DFT results

[rev-vdW-DF2] the reaction HCOOH* → COOH* + H* on Mo(110) precovered with 6.2 O per nm², 1.12 nm² cell (remark: this method missed its lab check on clean surfaces' barriers; the layer rearranges into a higher form than its reference, and a lower one may exist; the barrier may be too high, as the path starts above the reactants' lowest state): activation energy from the adsorbed reactant = 0.37 eV
[r²SCAN+rVV10//rev-vdW-DF2] surface reaction SiCl3OC(CH3)(CHC(CH3)(O))(ads) → SiCl2OC(CH3)(CHC(CH3)(O))(ads) + Cl(ads) on CsCl-type RuSi(110) with Ru/Si termination (remark: the same calculation in rev-vdW-DF2 missed its lab check; a lower, chelated state may have been missed): activation energy from the adsorbed reactant = 0.72 eV
[r²SCAN+rVV10//rev-vdW-DF2] reaction Rh(EtCp)(cod)* → Rh(cyclo[CH2CH2CHCHCH2CHCHCH])(EtCp)* + H* on Rh(211), cod: 1,5-cyclooctadiene (remark: the same calculation in rev-vdW-DF2 missed its lab check; the barrier may be far too high, as the path may not begin at the reactant's lowest pose; the slab's lower magnetic state isn't used): activation energy from the adsorbed reactant = 0.67 eV, transition-state energy relative to the gas-phase reactant = -3.22 eV
[optB88-vdW//rev-vdW-DF2] the reaction CHOH* → HCO* + H* on Co/Si-terminated CoSi2(110) (remark: the same calculation in rev-vdW-DF2 missed its lab check): activation energy from the adsorbed reactant = 0.60 eV
[optB88-vdW//rev-vdW-DF2] the reaction BF3* → BF2* + F* on Ru(0001) (remark: the same calculation in rev-vdW-DF2 missed its lab check): activation energy from the adsorbed reactant = 0.70 eV, transition-state energy relative to the gas-phase reactant = 0.44 eV
[RPBE//rev-vdW-DF2] amidinate ligand loss from adsorbed Al(iPr-amd)I2 to give AlI2* and iPr-amd* on the mixed Al–Co termination of CoAl(110), iPr-amd: N,N'-diisopropylacetamidinate (remark: an adsorbate has partly split; only an estimate, as no saddle converged; further bonds break past the saddle): activation energy from the adsorbed reactant = 3.96 eV
[RPBE//rev-vdW-DF2] bond scission of adsorbed BH2Cl that gives BHCl* and H* on nickel (111): activation energy from the adsorbed reactant = 0.05 eV, transition-state energy relative to the gas-phase reactant = -1.00 eV
[r²SCAN+rVV10//rev-vdW-DF2] reaction PH* → H* + P* on Mo/N-terminated β-Mo2N(001) (remark: the same calculation in rev-vdW-DF2 missed its lab check; the program warned about an electronic state; the saddle is mainly another motion than the bond's breaking): activation energy from the adsorbed reactant = 0.28 eV
[RPBE//rev-vdW-DF2] reaction Ni(Me-amd)2* → Ni(Me-amd)* + Me-amd* on Ni-terminated δ-Ni2Si(100) (axes b < a < c) precovered with 6.4 CH3 per nm², 1.57 nm² cell, Me-amd: N,N'-dimethylacetamidinate (remark: the surface itself rearranges; the layer rearranges into a higher form than its reference, and a lower one may exist; the barrier may be too high, as the path starts above the reactants' lowest state; the saddle has no imaginary mode on a rigid slab; DFT didn't follow the whole path; the saddle is mainly another motion than the bond's breaking; the reactant is unbound in this method, so this means little): activation energy from the adsorbed reactant = 0.85 eV
[r²SCAN+rVV10//rev-vdW-DF2] CHOH_ad → COH_ad + H_ad on the (010) facet of ScSi terminated by both Sc and Si (axis lengths c < a < b) (remark: the same calculation in rev-vdW-DF2 missed its lab check): activation energy from the adsorbed reactant = 1.04 eV
[rev-vdW-DF2] CH3C(O)CHCCH2* dissociation to CH3CCHCCH2* + O* on the Al3Sc(111) surface exposing both Al and Sc (remark: this method missed its lab check): activation energy from the adsorbed reactant = 0.62 eV, transition-state energy relative to the gas-phase reactant = -2.63 eV
[rev-vdW-DF2] decomposition of adsorbed HI to H and I adatoms over aluminum-terminated gamma-TiAl(110) (remark: this method missed its lab check; the path may rise further; only an estimate, as no saddle converged): activation energy from the adsorbed reactant = 0.08 eV, transition-state energy relative to the gas-phase reactant = -0.22 eV
[RPBE//rev-vdW-DF2] reaction Ti(N(CH3)2)2* → Ti(N(CH3)2)* + N(CH3)2* on Si-terminated C54-TiSi2(111): activation energy from the adsorbed reactant = 0.07 eV
[RPBE//rev-vdW-DF2] cleavage of fluorine from surface-bound SiH3F, with SiH3 and F both staying adsorbed, on NbSi2(10-12) terminated by silicon: activation energy from the adsorbed reactant = 0.62 eV, transition-state energy relative to the gas-phase reactant = 0.28 eV
[RPBE//rev-vdW-DF2] CH2CCH* → CH2* + CHC* step on the Si-terminated IrSi(011) surface, indexed with b < a < c: activation energy from the adsorbed reactant = 1.31 eV
[r²SCAN+rVV10//rev-vdW-DF2] CH2CCHCCH2* → CH2CCHCCH* + H* on the Al-terminated θ-CuAl2(001) surface (remark: the same calculation in rev-vdW-DF2 missed its lab check): activation energy from the adsorbed reactant = 1.20 eV